Simulation summary

ZnRu2B2 in P4/mbm was studied in MACE-MPA-0 (machine-learned potential) (remark: without LO-TO splitting), where its highest zone-center phonon frequency equals 615 cm-1.
intermetallic MgPdNiIn in F-43m, #216 was studied in SOGGA11 (remark: without LO-TO splitting), where its highest zone-center phonon frequency equals 241 cm-1.